DFT results

When Ba3Rh5In [R-3m, rhombohedral] is calculated with r²SCAN, the ΔHf is -0.24 eV per atom. When Cl2O4 [P21/m] is calculated with r2SCAN+D4, the ΔHf is 0.15 eV per atom. When Pb2CoTeO6 [R-3, rhombohedral] is calculated with r2SCAN+U, the ΔHf is -1.31 eV per atom. We ran HSE06 on NaPS3 [Cm, monoclinic] and found that its ΔHf is -0.51 eV per atom.